| Compound | Symmetry | Case | Theory | Result |
|---|---|---|---|---|
| RbHf5N6 | P6_3/mmc | - | DFT-r2SCAN | G-modulus 105 GPa; E 266 GPa |
| InAlP2(120) surface | Pmc2_1 | - | r²SCAN+rVV10 | surface energy γ 0.89 J m-2 |
| InAlS3(010) surface | Cc | - | DFT-r2SCAN | surface energy γ 0.60 J m-2 |
| Lu3TaV7SiO24 | P1 | - | DFT-HSE06 | calculated minimum direct energy gap 2.42 eV; D_calc 5.93 g/cc; decomposition energy (negative if stable) 82 meV atom⁻¹ |
| KSc5Ir4Au2 | P4/mmm | - | DFT-PBEsol | E_f -0.83 eV per atom |
| CoRuSiP(100) surface | Pmn2_1 | spin polarisation off | DFT-r2SCAN | workfunction 4.78 eV |
| Li4Ca4Si2S5 | R-3m | neutral missing sulfur atom | DFT-r2SCAN | total magnetic moment change ΔM upon vacancy formation 0.00 μB |
| Ba2Ca(O2)3 | C2/c | - | the study of doping limits (r²SCAN, against HSE06's band edges) | VBM-referenced Fermi energy at the hole-doping limit -0.11 eV; E_CBM − E_pin for n-type doping 2.15 eV |
| ScBC | P63/mmc | - | DFT-r2SCAN | G-modulus 225 GPa; E 510 GPa |
| PbSnO4 | Pbcn | - | DFT-r2SCAN | incompressibility 157 GPa |
| Sc12V8C19 | R3m | - | DFT-r2SCAN | E_f -0.62 eV per atom |
| In4SnSe2S6 | Cm | - | r²SCAN+rVV10 | calculated E_gap 0.68 eV |
| CaMgSbBr | P63mc | - | HSE06 with spin-orbit coupling where it matters, at 300 K | valence-band DOS effective mass m_d* from HSE06 0.64 m0 |
| Au3TaS4 | P-43m | - | DFT-HSE06 | calculated E_gap 1.32 eV |
| K4Bi2Si2O7(CO3)2 | R-3m | - | r²SCAN+rVV10, without spin-orbit coupling, averaged at 300 K, over all directions | ⟨m_h*⟩ 3.15 m0 |
| Li2Mg2Hf3N6 | C2/m | - | DFT-r2SCAN | magnetization M 0.00 μB per atom |